RPBE predicts that Bi-substituted Σ7 (321)[$\bar{1}$11] symmetric tilt GB of fcc Al (52-site bicrystal, 4.9 Å wide at its narrowest, GBs every 14 Å, one Bi atom per 0.30 nm² of GB, strained along the GB normal at 0 K with lateral lattice constants fixed, ε = 0 at the pristine bicrystal length, positive = tensile) (remark: not fully relaxed; a rearranged structure's, as it has already given way in part) has a tensile stress at 24% strain of 3.9 GPa.
DFT (r2SCAN) gives Ti substituting for Cu at the Σ5 (210)[001] symmetric tilt grain boundary in fcc Cu (one Ti atom per 0.14 nm² of boundary, pulled along its normal at 0 K with the lateral lattice held, 30-site bicrystal 3.6 Å across at its narrowest with boundaries 12 Å apart, strain counted from the clean bicrystal's length, tension positive) (remark: not fully relaxed) a tensile stress at 21% strain of 12.7 GPa.